First-principles data

Compound, Symmetry, Case, Functional, Remark, Result
β-Si3N4, P63/m, "vacancy of Si, net spin 1 μB at charge -3 and 0 μB at charge -4", DD-r2SCAN, an unsure charge correction; such values missed their lab check, 0 K emission peak width (FWHM) for capture of a CBM electron by the -3 charge state 0.65 eV; full width at half maximum of the emission band at 0 K for hole capture at charge -4 0.59 eV
4H-SiC, P6_3mc, "rhenium-on-silicon substitution, Si_k site, net magnetic moment 1 μB when the charge is +2 and 2 μB when it is +1", DFT-r2SCAN, one charge would lose its carrier to a band; such values missed their lab check, 0 K emission peak width (FWHM) for capture of a CBM electron by the +2 charge state 0.39 eV
Si, -, "substitutional selenium adjacent to oxygen in an interstitial position, μ_tot(q = +1) = 1 μB, μ_tot(q = 0) = 0 μB", DFT-r2SCAN, such values missed their lab check, 0 K emission peak width (FWHM) for capture of a CBM electron by the +1 charge state 0.05 eV; full width at half maximum of the emission band at 0 K for hole capture at charge 0 0.05 eV
baddeleyite-type HfO2, -, "iridium-on-hafnium substitution, μ_tot(q = 0) = 1 μB, μ_tot(q = -1) = 0 μB", DFT-r2SCAN, the host also self-traps holes; such values missed their lab check, full width at half maximum of the emission band at 0 K for hole capture at charge -1 0.47 eV
beta-Ga2O3, C2/m, "Te on O's site, on the O site with 3 Ga neighbours at a mean 1.91 Å, net spin 0 μB at charge +2 and 1 μB at charge +1", HISS, a lower electronic state was found; one charge is never the lowest (negative U); one vibration describes it poorly; the host also self-traps holes; such values missed their lab check, full width at half maximum of the emission band at 0 K for hole capture at charge +1 0.42 eV
HfSiO4, I4_1/amd, "vacancy on the silicon sublattice, μ_tot(q = +1) = 3 μB, μ_tot(q = 0) = 2 μB", DFT-HSE06, the same atoms are lower as another defect; the spin is unsure; such values missed their lab check, 0 K emission peak width (FWHM) for capture of a CBM electron by the +1 charge state 0.50 eV
zinc-blende SiGe, F-43m, "Sb on Si's site next to interstitial H, an ordered alloy, net spin 0 μB at charge +2 and 1 μB at charge +1, in a metastable form at charge +1", DFT-r2SCAN, one charge is never the lowest (negative U); the pair isn't bound at some charges; such values missed their lab check, 0 K emission peak width (FWHM) for capture of a CBM electron by the +2 charge state 0.08 eV; full width at half maximum of the emission band at 0 K for hole capture at charge +1 0.08 eV
GaN, -, "manganese-on-gallium substitution, μ_tot(q = +1) = 3 μB, μ_tot(q = 0) = 4 μB", DFT-r2SCAN, such values missed their lab check, 0 K emission peak width (FWHM) for capture of a CBM electron by the +1 charge state 0.45 eV
monoclinic ZrO2, -, "cobalt-on-zirconium substitution, μ_tot(q = -1) = 4 μB, μ_tot(q = -2) = 3 μB", HISS, the host also self-traps holes; such values missed their lab check, full width at half maximum of the emission band at 0 K for hole capture at charge -2 0.54 eV
α-quartz SiO2, P3_221, "zinc-on-silicon substitution, μ_tot(q = -1) = 1 μB, μ_tot(q = -2) = 0 μB", DFT-HSE06, such values missed their lab check, 0 K emission peak width (FWHM) for capture of a CBM electron by the -1 charge state 0.56 eV; full width at half maximum of the emission band at 0 K for hole capture at charge -2 0.54 eV
alpha-Al2O3, R-3c, "iridium-on-aluminum substitution, μ_tot(q = 0) = 0 μB, μ_tot(q = -1) = 1 μB", DFT-r2SCAN, such values missed their lab check, full width at half maximum of the emission band at 0 K for hole capture at charge -1 0.79 eV
AlN, -, "carbon-on-nitrogen substitution, μ_tot(q = +1) = 2 μB, μ_tot(q = 0) = 1 μB", DFT-HSE06, such values missed their lab check, 0 K emission peak width (FWHM) for capture of a CBM electron by the +1 charge state 0.55 eV